Simulation summary

DFT-r2SCAN predicts that InB₃N₄ [No. 25] (remark: doubtful: the gap is so narrow that the bands may be crossed or inverted) has a calculated smallest direct gap of 0.083 eV.
DFT-PBEsol predicts that RuNi₅Cu₂Al₈ [No. 65] has a formation energy of -0.57 eV per atom.
DFT-PBEsol predicts that FeAs [No. 225] (remark: not the ground state) has a density of states within about 0.2 eV of the Fermi level of 1.526 states/eV per atom, a mean Fermi velocity of 2.840 10⁵ m/s, a spin polarisation near the Fermi level of -63.17 %, a largest spin moment on one atom of 2.095 μB and an energy relative to the P63/mmc structure of 410.4 meV/atom. Experiment gives FeAs (MnP type) an ordered moment of 0.5 μB (for Fe, helical magnetic structure).
DFT (LDA) predicts that Cd₂ZnS₂Se [No. 119] has a formation energy of -0.69 eV per atom.